* nitrogen-containing SiO2 on the ±(0001) surfaces of 4H-SiC, O vacancy (charge 0; 3.9 Å into the amorphous SiO2 from the interface at the Si face (0001) of 4H-SiC; nearest its centre are Si at 1.5 Å, Si at 1.6 Å and O at 2.5 Å) in a stack: PBEsol on HSE06 geometries (remark: atoms' shifts narrowly missed their lab check; one small model of the interface) defect-induced initial-state Si 2p CLS of a single atom at 3.9 Å from the centre of the defect -0.01 eV, initial-state contribution to the defect-induced Si 2p binding-energy shift ΔEB, averaged over 2 atoms at a distance of 4.1 Å from the defect center 0.01 eV